First-principles data

Formula	System	Functional	Remark	Result
Ga-Zn-O in the amorphous phase (Ga:Zn at. ratio 1:2)	O atom (of a hydroxyl; neighbours Zn at 1.94 Å (which has 4 O), Zn at 2.04 Å (4 O), Zn at 2.14 Å (4 O); H at 0.971 Å; 0.97 Å from the defect) at an O vacancy holding two H (charge +2; as one H on metal and a hydroxyl; the missing O was bonded to 1 Ga and 3 Zn; nearest metals Ga at 1.7 Å, Zn at 2.1 Å, Zn at 2.3 Å, Zn at 2.9 Å and Ga at 3.4 Å)	HSE06 ΔSCF on r2SCAN geometries	a learned potential made the glass; without the cell's charged background, about 0.2 eV higher per unit of positive charge	core-level O 1s binding-energy shift (relative to its element's mean in the defect-free film) 2.15 eV
Cl at a regular As–As bond near the interface of Al₂O₃ on In₀.₅Ga₀.₅As(001) with an As-terminated surface	1.2 Å beneath the top (001) surface of In₀.₅Ga₀.₅As, As-terminated, in contact with Al₂O₃, interface 1	HISS	one site in one model; includes a wider rearrangement of the stack; not checked against measurements	binding energy (positive if bound) relative to a free Cl atom (charge +2 before and after) 2.49 eV; binding energy (positive if bound) relative to a free Cl atom (charge +1 before and after) 2.40 eV
ZrO₂ in the polar orthorhombic Pca2_1 structure with Mg replacing 3.12% of the cations and O vacancies on 1.56% (compensating) and 1.56% (uncompensated) of the O sites	σ = 0, Zr₃₁MgO₆₂ SQS (one configuration), lowest path found for P reversal of 32 f.u., no constraint on the path	DFT-LDA	not checked against measurements; may be too high; a path that begins at a vacancy wasn't tried	switching barrier 29.8 meV per formula unit
bare β-Ga2O3(010)	reaction NH3 → NH2* + H* (dissociative adsorption), 1.37 nm² cell	ωB97M-V//r2SCAN+rVV10	r2SCAN+rVV10 missed its lab check on barriers	activation barrier (from the adsorbed state) 0.69 eV; transition-state energy (relative to the separated reactants) -1.27 eV; reverse barrier 1.31 eV
clean InP(110)	reaction H2Se(g) → SeH* + H* (dissociative adsorption; SeH goes to the In atom and H to the P atom) at two bonded surface atoms (bare In and bare P), 1.47 nm² cell	rev-vdW-DF2//r2SCAN+rVV10	not checked against measurements	adsorption energy before reaction (negative if bound) -0.84 eV; reaction energy (from the separated reactants to the product) -1.25 eV
AlN	substitutional Os on the Al site, μ_tot(q = +3) = 2 μB, μ_tot(q = +2) = 1 μB	HSE06 hybrid DFT	such values missed their lab check	emission width at 0 K (electron capture at charge +3) 0.46 eV
single Mo atom adsorbed at an A-type, square-microfaceted step of Mg(0001)	-	transition-state theory on r2SCAN+rVV10	this method missed its lab check on barriers; the adatom is metastable, as it's lower once it enters or rearranges the surface	rate per path of descending the step by a hop (25 °C) 49000 s⁻¹; rate per path of descending the step by a hop (100 °C) 1.6e+06 s⁻¹; rate per path of descending the step by a hop (250 °C) 8.9e+07 s⁻¹; rate per path of descending the step by a hop (400 °C) 8.2e+08 s⁻¹
(101) surface of α-cristobalite SiO₂ with 4.9 Q³ silanols per nm²	reaction O-SiH2(NEt2)* + O → O-SiH2(NEtCHMe)* + OH (hydrogen abstraction by a radical; following O-H* + SiH2(NEt2)2 → O-SiH2(NEt2)* + HNEt2; the grafted Si is bonded to one O of the surface), slab area 1.63 nm² per cell	RPBE//r2SCAN+rVV10	not checked against measurements	reaction energy (from the separated reactants to the separated products) -0.74 eV
homogeneous gas-phase protolytic reaction between Sn(CH₃)₃I and HI producing Sn(CH₃)₂I₂ and CH₄	-	PW6B95-D3(BJ)//ωB97X-D3(BJ)	the same calculation in ωB97M-V missed its lab check on activation energies	activation enthalpy at 298 K (from separated reactants, singlet path) 75.7 kJ/mol
interstitial O in amorphous Ga-Zn oxide (Ga:Zn = 2:1)	at a site where it rests at charge 0 as a peroxide ion, with O bonded to Ga at 1.95 Å, Zn at 2.03 Å, Ga at 2.03 Å, and O bonded to Ga at 1.99 Å, Zn at 2.22 Å	DD-PBE0	a learned potential made the glass; not checked against measurements, and a related check on crystals missed; one site in one model; includes a lasting rearrangement of the glass	transition level below conduction band (0/-2) 2.38 eV; transition level above valence band (0/-2) 2.12 eV
Si₀.₅Ge₀.₅(100)-(2×1):Cl (one Cl per dimer atom)	etch step (*Ge)2(*GeCl)SiCl + H(g) → (*Ge)2SiHCl + *GeCl• (H• breaking the Si-Ge dimer bond, from the Si side), one Si whose initial neighbour distances are Cl 2.04, Ge 2.38, Ge 2.39, Ge 2.46 Å, with the 2.46 Å bond the one that breaks, in a 1.22 nm² cell	HSE06-D3(BJ)//r2SCAN+rVV10	not checked against measurements; one random arrangement of the alloy	reaction energy (from the separated reactants to the product) -1.41 eV
the third transition state in the aqueous oxidation of the Ge-Si bond of GeH2(OH)-SiH3 (a cluster model of SiGe) by H2O2 with HCl	3 further explicit waters, etchant at 1 mol/L, its parts already together, multistep oxidation; at this point: Ge-O forms, O-O breaks and H transfer	B3LYP-D4/C-PCM	-	Ge-Si distance (bond to the leaving group) 3.043 Å; magnitude of the imaginary frequency 321 cm-1; Ge-O distance (forming bond) 2.542 Å; angle between the forming bond and the bond to the leaving group 34 degrees